| compound | symmetry | case | theory | remark | result |
|---|---|---|---|---|---|
| ordered Sn<sub>0.5</sub>Si<sub>0.5</sub>O<sub>2</sub> | P222<sub>1</sub> | - | MS1 | - | formation energy -2.09 eV atom⁻¹ |
| Al<sub>4</sub>PNSb<sub>2</sub> | P-4m2 | - | DFT (PBEsol) | - | average DOS within approximately ±0.2 eV of the Fermi level 0.116 states/eV per atom; Voigt–Reuss–Hill shear modulus 29.69 GPa; Young's modulus E in the Hill approximation 78.74 GPa; c<sub>11</sub> 117.3 GPa; c<sub>12</sub> 63.43 GPa; c<sub>13</sub> 59.31 GPa |
| KHI<sub>2</sub> | I4/mcm | (001) biaxial strain, ε = -1.5% | vdW-DF3-opt1 | - | mean biaxial stress (tension positive) -0.544 GPa |
| lutetium copper germanide LuCuGe | P6<sub>3</sub>/mmc | - | PBEsol+D3(BJ) | doubtful: it includes the strain energy of another functional's geometry | formation energy -0.68 eV atom⁻¹ |
| cesium sodium lithium selenide Cs<sub>4</sub>Na<sub>3</sub>LiSe<sub>4</sub> | I-42m | - | DFT (PBEsol) | - | speed of sound (longitudinal, polycrystalline) 2.881 km/s; S-wave velocity of the polycrystalline material 1.586 km/s; Debye temperature from elastic constants 166.6 K |
| Cu<sub>2</sub>ZnSiS<sub>2</sub>Se<sub>2</sub> | Fmm2 | - | r2SCAN meta-GGA | - | min. optical phonon freq. at Γ (imag. as negative) 72.19 cm⁻¹; orientation-averaged phonon thermal conductivity at room temperature 6.169 W/m-K; direction-averaged lattice contribution to the thermal conductivity at room temperature with every element isotopically pure 6.255 W/m-K |
| Ru-Pt-Cu-Al compound Ru<sub>3</sub>PtCu<sub>2</sub>Al<sub>6</sub> | I4mm | - | r2SCAN meta-GGA | - | formation energy -0.69 eV atom⁻¹ |
| V<sub>2</sub>GeC | P6<sub>3</sub>/mmc | - | PET-OMat-S (machine-learned potential) | without LO-TO splitting | top zone-centre optical mode 650 cm⁻¹ |
| BiSbSTeSe | Cm | (100) biaxial strain, ε = -1% | vdW-DF | - | strain energy 1.374 meV per atom; mean biaxial stress (tension positive) -0.679 GPa |
| Cs<sub>2</sub>SiH<sub>6</sub> | Fm-3m | - | AM05 | - | electron effective mass m* 0.44 mₑ |
| Zr-Pd-Bi compound Zr<sub>2</sub>PdBi<sub>3</sub> | P-4m2 | - | PET-MAD-S 1.6 (machine-learned potential) | - | compression modulus 83 GPa |
| Nb-V-Mn-Al compound NbV<sub>2</sub>Mn<sub>3</sub>Al<sub>6</sub> | Imm2 | - | MACE-MPA-0 (machine-learned potential) | - | formation energy -0.20 eV atom⁻¹ |
| Al<sub>4</sub>P<sub>3</sub>N | P-43m | - | DFT (PBEsol) | - | V/N 17.4 Å³ per atom |
| BaAg<sub>2</sub>SnS<sub>2</sub>Se<sub>2</sub> | C2 | - | r2SCAN meta-GGA | - | electron effective mass m* 0.29 mₑ |
| KNa<sub>2</sub>Au<sub>3</sub>SbP | R3m | - | r2SCAN meta-GGA | - | electron effective mass m* 0.16 mₑ |
| Zr2CoSi2 | C2/m | -2% uniaxial strain along [100] | PET-OMat-S (machine-learned potential) | - | min. optical phonon freq. at Γ (imag. as negative) 128.7 cm⁻¹ |
| Pd-Au-Cu compound Pd<sub>2</sub>AuCu<sub>2</sub> | C2/m | - | PET-OMat-S (machine-learned potential) | - | formation energy -0.11 eV atom⁻¹ |
| InGa2AlAs4 | R3m | - | PET-MAD-S 1.6 (machine-learned potential) | - | min. optical phonon freq. at Γ (imag. as negative) 44.15 cm⁻¹ |
| Ni2Pt2Al | C2/m | - | r²SCAN+rVV10 | - | V/N 12.9 Å³ per atom |
| Hg<sub>2</sub>Cd<sub>2</sub>Se<sub>3</sub>Te | Pm | (100) biaxial strain, ε = +0.75% | DFT (PBEsol) | - | min. optical phonon freq. at Γ (imag. as negative) 21.33 cm⁻¹ |
| HfSnS4 | Cm | - | optB88-vdW | - | computed E<sub>g</sub> 1.19 eV |
| In5NP2As2 | R3m | -0.8% biaxial strain in the (0001) plane | r²SCAN50 | - | computed minimum direct band gap 1.391 eV; strain energy 1.552 meV per atom; mean biaxial stress (tension positive) -1.341 GPa |
| Br1 Cl5 In1 Li1 Na2 | P1, no. 1 | - | r2SCAN meta-GGA | - | ⟨ε<sub>∞</sub>⟩ 2.650; orientationally averaged refractive index in the long-wavelength limit 1.628 |
| MgCdPbSiPAs3 | P1 | - | HSE06 hybrid DFT | doubtful: it includes the strain energy of another functional's geometry | formation energy referenced to the P1 phases of Mg<sub>2</sub>PbSiPAs<sub>3</sub> and Cd<sub>2</sub>PbSiPAs<sub>3</sub> -0.202 meV per atom |